First-principles data

We ran r2SCAN on B₅P₃As₂ (No. 44) and found that its energy of formation is -0.33 eV per atom. We ran LDA on Sr₂TaSnO₆ (No. 225) (remark: doubtful: it includes the strain energy of another functional's geometry) and found that its energy of formation is -2.92 eV per atom. When a 2D sheet of WReS₂Se₂ is calculated with PBE, the energy of formation is -0.44 eV per atom. We ran PBEsol+D3(BJ) on LiAg₂Al (No. 221) (remark: doubtful: it includes the strain energy of another functional's geometry) and found that its energy of formation is -0.21 eV per atom. We ran PBEsol on LaScTaNbO₈ (No. 3) and found that its energy of formation is -3.22 eV per atom. We ran PET-OMAD-S (machine-learned potential) on ordered Sn₀.₁₂₅Si₀.₈₇₅C (No. 156) and found that its energy of formation is -0.07 eV per atom. When PtHgO₂ (No. 14) is calculated with PBEsol, the energy of formation is -0.42 eV per atom. We ran LDA on HfMo₂N₃ (No. 194) (remark: doubtful: it includes the strain energy of another functional's geometry) and found that its energy of formation is -1.32 eV per atom.